Crystal  System  Theory  Bader charge on the Rh atom [e]  Hirshfeld magnetic moment of Rh [Bohr magnetons]  net spin magnetization [Bohr magnetons]  Minimum Rh–C distance [Å]
one Rh atom on free-standing monolayer graphene with a single C vacancy at 6% biaxial stretching  at the relaxed adatom position  r2SCAN+rVV10  0.50  0.25  1  1.90